First-principles data

Within r2SCAN, the triclinic Ba₁₇GaCr₁₂S₃₆(10-1) surface (P1, #1) (remark: may be polar) is found to have a surface energy of 0.59 J/m2.
the monoclinic Cu₂ZnSiTe₂Se₂(20-1) surface (C2, #5) was studied in r2SCAN, where its adsorption energy of whole H2 in r2SCAN equals -0.25 eV.
Cu2MnTe3 (P21/m) was studied in r2SCAN+rVV10, where its formation energy equals -0.23 eV/atom.
PbFCl-type PrOCl (P4/nmm) was studied in HSE06 (remark: 4f levels left out), where its calculated band gap equals 5.92 eV.
Within r2SCAN, the monoclinic Rh₄Al₁₃(010) surface (C2/m, #12) is found to have a surface energy of 1.24 J/m2.
Within r2SCAN, against HSE06's band edges, the As interstitial in monoclinic Cu₂CdGeSeS₃ (Cm, #8) is found to have a defect's donor level, below the conduction-band bottom of 0.59 eV, a defect's acceptor level, above the valence-band top of 1.16 eV and a defect's deepest level, from the nearer band edge of 0.59 eV.
Within r2SCAN, hexagonal Sr₃Cu₈Sn₄ (P6₃mc, #186) is found to have a density of 7.04 g/cm³, an energy above competing phases of 53 meV/atom, a cohesive energy of 3.58 eV/atom and a states at Fermi level of 0.36 per eV per atom.
orthorhombic GaAlN₂ (Pna2₁, #33) was studied in r2SCAN, where its formation energy equals -1.14 eV/atom.
Hf2O(PO4)2 (Cmce) was studied in the study of doping limits (r2SCAN, against HSE06's band edges), where its p-type doping limit above the valence-band top equals 0.97 eV and its n-type doping limit below the conduction-band bottom equals 1.13 eV.
Within the study of a defect in HSE06 (with r2SCAN+rVV10's lattice and size correction), Ge on the C site in hexagonal C₆O₃N₆ (P6₃/m, #176) is found to have a defect's donor level by HSE06, below the conduction-band bottom of 1.12 eV and a defect's deepest level by HSE06, from the nearer band edge of 1.12 eV.
Within r2SCAN, tetragonal Ti₅Al₁₁ (P4mm, #99) is found to have a density of 3.55 g/cm³, an energy above competing phases of 17 meV/atom, a cohesive energy of 4.38 eV/atom and a states at Fermi level of 0.39 per eV per atom.
rhombohedral InSiSe₃ (R-3, #148) was studied in r2SCAN+rVV10, where its volume equals 25.0 Å³/atom.
tetragonal PmNiGa₃ (I4mm, #107) was studied in r2SCAN, where its volume equals 17.9 Å³/atom.
tetragonal Ag₂BeSnTe₄ (I-42m, #121) was studied in HSE06+D3, where its volume equals 28.6 Å³/atom.
Within HSE06, monoclinic Ba₂ZnO₃ (C2/c, #15) is found to have a calculated least direct gap of 4.50 eV.
Within r2SCANh, triclinic Y₁₇Ir₆AsO₃₆ (P1, #1) is found to have a calculated band gap of 3.23 eV.
hexagonal NaSrP (P-62m, #189) was studied in r2SCAN+rVV10, where its formation energy equals -1.00 eV/atom.
Within r2SCAN+rVV10, the (001) surface of KLiTe (P4/nmm) is found to have a semilocal electron affinity of -0.21 eV and a semilocal ionisation energy of 3.19 eV.
Within r2SCAN+rVV10, monoclinic Hf₂FeSi₂ (C2/m, #12) is found to have a density of 10.03 g/cm³, an energy above competing phases of 8 meV/atom, a cohesive energy of 6.35 eV/atom and a states at Fermi level of 0.44 per eV per atom.
monoclinic Cu₂HgSiTe₃S (Cm, #8) was studied in r2SCAN, where its electronic permittivity by r2SCAN equals 12.22.
Within PBE0, monoclinic Ca₃La₂Ag₃VF₁₈ (Pm, #6) is found to have a formation energy of -3.37 eV/atom.
the tetragonal Ag₃InGa₂Se₆(100) surface (I-4, #82) was studied in r2SCAN, where its surface energy equals 0.61 J/m2.
the tetragonal Mo₂Si(101) surface (I4/mcm, #140) was studied in r2SCAN, where its surface energy equals 2.46 J/m2.
the tetragonal PdTlAs(001) surface (P4/nmm, #129) (sites: 1) was studied in RPA, on RPBE's structures, where its adsorption energy of O in the RPA equals 0.94 eV, its adsorption energy of OH in the RPA equals 0.75 eV and its adsorption energy of O less that of OH in the RPA equals 0.19 eV.
Within r2SCAN, hexagonal ScIrAs (P-62m, #189) is found to have a magnetic moment of 0.00 μB/atom.
Within r2SCAN+rVV10, Mg5Te4S (I-4m2) is found to have a density of 3.57 g/cm³, an energy above competing phases of 38 meV/atom and a cohesive energy of 3.34 eV/atom.
Within r2SCAN, the body-centered tetragonal tin(110) surface (I4/mmm, #139) is found to have a work function of 3.91 eV. Experiment gives Sn (β, I41/amd) a work function of 4.39 eV (photoelectric threshold).
Within PBEsol, TbZrSb (I4/mmm) (remark: 4f moments left out) is found to have a magnetic moment of 0.00 μB/atom.
CsAlO2 (Fd-3m) was studied in the study of doping limits (r2SCAN, against HSE06's band edges), where its n-type doping limit below the conduction-band bottom equals 2.41 eV and its p-type doping limit above the valence-band top equals -0.20 eV.
monoclinic NdCuS₂ (P2₁/c, #14) was studied in r2SCAN+rVV10 (remark: 4f moments left out), where its magnetic moment equals 0.00 μB/atom.
Within r2SCAN, the tetragonal Nb₅W₃(104) surface (P4/mmm, #123) is found to have a surface energy of 2.70 J/m2.
Within r2SCANh, a neutral missing Se atom in tetragonal AgGa₂AsSe₂ (I-4m2, #119) is found to have a change of the net moment by a vacancy of 0.00 μB.